Simulation summary

NbAl3 (I4/mmm), Cl trapped at a vacancy of Al, the lowest of the inequivalent Al sites
functional: PBEsol on rescaled r2SCAN geometries
remark: not checked against measurements
log10 of the vacancies per host atom needed to trap half of the Cl (100 °C): -59.4
log10 of the vacancies per host atom needed to trap half of the Cl (400 °C): -32.9
log10 of the vacancies per host atom needed to trap half of the Cl (800 °C): -20.7